Calculated properties

Calculations on the exchange reaction SnCl2(g) + Al(C2H5)3(g) → Sn(C2H5)Cl(g) + Al(C2H5)2Cl(g) with ωB97X-D3(BJ) yield a length of the new tin–carbon bond in the first reaction product of 2.17 Å, a first-product Mayer bond order for the newly created Sn–C bond of 1.01, a net atomic charge of Sn in the first product by Hirshfeld partitioning of 0.41 e, an Al-Cl distance (new bond, second product) of 2.11 Å, an Al-Cl Mayer BO (bond formed, product 2) of 1.14 and a Hirshfeld partial charge q(Al) in the second product of 0.56 e.